Compound, Symmetry, Theory, Unscreened Drude plasma frequency ħω_p [eV], Smallest eigenvalue of the unscreened plasma frequency tensor [eV], Lowest plasmon frequency [eV], Percentage of solar radiation absorbed by an opaque slab [%], Daylight transmittance of a 10 nm film [%], Spectral width of the hyperbolic regime [eV]
Sc3NbAl8, R3m, r2SCAN, 2.40, 1.86, 15.80, 41, 16, 0.00